DFT results

Calculations on the bound I–vacancy pair, with the vacancy on the N site, in NTi (Fm3̄m, No. 225) (6 Ti and 12 N around the iodine atom) with r2SCAN (remark: rough, from a coarse k-mesh) yield a V_rel of 24.3 Å^3.

With HSE06, we obtain for a Re substitutional on Si (ReSi) in α-quartz O₂Si (P3₂21, No. 154) (most favourable atomic arrangement for each defect charge) (remark: not checked against measurements) an Ω_rel at q = 0 of 13.3 Å^3.

With DD-r²SCAN, we obtain for a vacancy of O next to interstitial H in HfZrO4 (Pc) (an ordered alloy, in its lowest form at each charge) (remark: not checked against measurements) a ΔV_rel (q = -2, EF = EV) of 2.5 Å^3 and a relaxation volume in charge state -2 with the Fermi level at the conduction band minimum of -1.8 Å^3.

With r2SCAN, we obtain for interstitial Zr in Zr4Al3 (P6/mmm) (in an open site, not as a dumbbell, lowest such form found) a point-defect relaxation volume from a 112-site supercell calculation of 27.1 Å^3 and a Bader charge of the Zr interstitial of -0.49 e.

With r2SCAN, we obtain for interstitial Cu in rutile GeO2 (P42/mnm) (in the lowest form on its migration path) (remark: not checked against measurements) a ΔV_rel (q = +2, EF = EV) of 15.5 Å^3 and a relaxation volume in charge state +2 with the Fermi level at the conduction band minimum of 32.0 Å^3.

With HSE06, we obtain for a Si vacancy paired with an O-on-N antisite defect (VSi–ON) in N₂OSi₂ (Cmc2₁, No. 36) (most favourable atomic arrangement for each defect charge) (remark: not checked against measurements) a ΔV_rel (q = +1, EF = EV) of -10.8 Å^3, a relaxation volume in charge state +1 with the Fermi level at the conduction band minimum of -1.5 Å^3, a formation energy shift per percent of tensile biaxial (001) strain, q = +1, at EF = EV of 311 meV/% and a strain derivative of the defect formation energy under uniaxial tension along [100], charge state +1, Fermi level at the VBM of 105 meV/%.

With HSE06, we obtain for interstitial Al in bixbyite In2O3 (Ia-3) (in the lowest form on its migration path) (remark: not checked against measurements) a ΔV_rel (q = +3, EF = EV) of 20.7 Å^3 and a relaxation volume in charge state +3 with the Fermi level at the conduction band minimum of 38.5 Å^3.

With DD-r²SCAN, we obtain for a Li substitutional on Zn paired with an Al substitutional on Zn (LiZn–AlZn) in GaInO₄Zn (P2/m, No. 10) (cation-ordered cell, minimum-energy defect configuration for every charge state) (remark: not checked against measurements) an Ω_rel at q = 0 of -7.8 Å^3, a formation energy sensitivity to equibiaxial tensile strain in the (001) plane for the defect with charge 0, ∂E_form/∂ε of 71 meV/% and a formation energy change per unit tensile strain under [100] uniaxial stress, defect charge 0 of 27 meV/%.